First-principles data

POCl → PCl + O (gas phase) | PBE0-D3(BJ)//ωB97X-D3(BJ) (remark: not checked against measurements) | dissociation energy at 0 K 6.27 eV